Simulation summary

Tl4LaY3Te8 (#166); r2SCAN+rVV10; Tl 6s PDOS per atom integrated over occupied states 1.9; DOS-weighted average of E − E_VBM over occupied Tl 6s states -5.32 eV; Tl 6p PDOS per atom integrated over occupied states 1.0; La 5d PDOS per atom integrated over occupied states 1.9; La 4f PDOS per atom integrated over occupied states 0.2; DOS-weighted average of E − E_VBM over occupied La 4f states -1.82 eV
LaCoRuB2 (#119); r2SCAN; Ru 4d PDOS per atom integrated over occupied states 7.2; Ru 4d-band center vs. E_F (occupied states) -3.22 eV; B 2p PDOS per atom integrated over occupied states 2.4; B 2p-band center vs. E_F (occupied states) -3.21 eV
iron(II) titanate (FeTiO3) (#63); r2SCAN+U; Fe 3d PDOS per atom integrated over occupied states 6.2; DOS-weighted average of E − E_VBM over occupied Fe 3d states -3.41 eV; Ti 3d PDOS per atom integrated over occupied states 2.0; DOS-weighted average of E − E_VBM over occupied Ti 3d states -4.63 eV; O 2p PDOS per atom integrated over occupied states 5.0; DOS-weighted average of E − E_VBM over occupied O 2p states -4.14 eV
LaAuSb2 (#139); r2SCAN+rVV10; La 5d PDOS per atom integrated over occupied states 2.2; La 5d-band center vs. E_F (occupied states) -2.73 eV; La 4f PDOS per atom integrated over occupied states 0.2; La 4f-band center vs. E_F (occupied states) -1.45 eV; Au 5d PDOS per atom integrated over occupied states 9.7; Au 5d-band center vs. E_F (occupied states) -4.66 eV
Ba2PdH2S10O34 (#2); r2SCAN; Ba 5p PDOS per atom integrated over occupied states 6.0; DOS-weighted average of E − E_VBM over occupied Ba 5p states -10.73 eV; Pd 4d PDOS per atom integrated over occupied states 8.5; DOS-weighted average of E − E_VBM over occupied Pd 4d states -1.15 eV; H 1s PDOS per atom integrated over occupied states 0.3; DOS-weighted average of E − E_VBM over occupied H 1s states -9.61 eV
RbBiGeO4 (#11); r2SCAN; Ge 4s PDOS per atom integrated over occupied states 0.6; DOS-weighted average of E − E_VBM over occupied Ge 4s states -6.53 eV; Ge 4p PDOS per atom integrated over occupied states 1.0; DOS-weighted average of E − E_VBM over occupied Ge 4p states -3.83 eV; O 2p PDOS per atom integrated over occupied states 5.0; DOS-weighted average of E − E_VBM over occupied O 2p states -2.20 eV
La2ScSn (#123); r2SCAN; Sn 5s PDOS per atom integrated over occupied states 1.4; Sn 5s-band center vs. E_F (occupied states) -7.24 eV; Sn 5p PDOS per atom integrated over occupied states 3.0; Sn 5p-band center vs. E_F (occupied states) -2.01 eV
Mg6Pd5Sb (#71); r2SCAN; Pd 4d PDOS per atom integrated over occupied states 9.7; Pd 4d-band center vs. E_F (occupied states) -3.09 eV; Sb 5s PDOS per atom integrated over occupied states 1.8; Sb 5s-band center vs. E_F (occupied states) -9.81 eV; Sb 5p PDOS per atom integrated over occupied states 4.4; Sb 5p-band center vs. E_F (occupied states) -3.65 eV
La5Ga2Ge5 (C2/m); r2SCAN; Ga 4p PDOS per atom integrated over occupied states 2.1; Ga 4p-band center vs. E_F (occupied states) -3.11 eV; Ge 4s PDOS per atom integrated over occupied states 1.3; Ge 4s-band center vs. E_F (occupied states) -8.13 eV; Ge 4p PDOS per atom integrated over occupied states 2.8; Ge 4p-band center vs. E_F (occupied states) -2.09 eV
Nb2Rh2GaSb (#122); r2SCAN; Ga 4p PDOS per atom integrated over occupied states 2.4; DOS-weighted average of E − E_VBM over occupied Ga 4p states -2.18 eV; Sb 5s PDOS per atom integrated over occupied states 1.4; DOS-weighted average of E − E_VBM over occupied Sb 5s states -10.38 eV; Sb 5p PDOS per atom integrated over occupied states 3.4; DOS-weighted average of E − E_VBM over occupied Sb 5p states -3.76 eV
Sr3RhSb2 (#62); r2SCAN+rVV10; Rh 4d PDOS per atom integrated over occupied states 8.8; Rh 4d-band center vs. E_F (occupied states) -1.62 eV; Sb 5s PDOS per atom integrated over occupied states 1.7; Sb 5s-band center vs. E_F (occupied states) -8.97 eV; Sb 5p PDOS per atom integrated over occupied states 4.5; Sb 5p-band center vs. E_F (occupied states) -2.11 eV
Fr2Pu2O7 (#12); r2SCAN+U; Pu 6d PDOS per atom integrated over occupied states 1.6; DOS-weighted average of E − E_VBM over occupied Pu 6d states -3.61 eV; Pu 5f PDOS per atom integrated over occupied states 4.7; DOS-weighted average of E − E_VBM over occupied Pu 5f states -2.15 eV; O 2p PDOS per atom integrated over occupied states 4.5; DOS-weighted average of E − E_VBM over occupied O 2p states -2.71 eV